Calculated properties

r2SCAN with a full core hole gives an O atom (neighbours Zn at 1.84 Å (which has 4 O), Ga at 1.88 Å (5 O), In at 2.14 Å (6 O); 2.32 Å from the defect) at an O vacancy (charge 0; the missing O was bonded to 1 In, 1 Ga and 2 Zn; nearest metals Ga at 1.6 Å, Zn at 1.9 Å, Zn at 2.5 Å, In at 2.5 Å and Ga at 3.5 Å) in InGaZnO4 (amorphous, quench rate = 3 K/ps) (broadening width 1 eV, energies corrected to reproduce the experimental peak in ZnO) (remark: such values missed their lab check; a learned potential made the glass) an onset of the O K-edge absorption (where the cross-section reaches 0.25 Mb) of 531.58 eV, a centroid of the O K-edge absorption (over 528 to 548 eV) of 539.02 eV, a peak energy of the O K-edge absorption (1st of 4 peaks) of 534.4 eV, a peak energy of the O K-edge absorption (2nd of 4 peaks) of 538.0 eV, a peak energy of the O K-edge absorption (3rd of 4 peaks) of 540.9 eV and a peak energy of the O K-edge absorption (4th of 4 peaks) of 546.5 eV.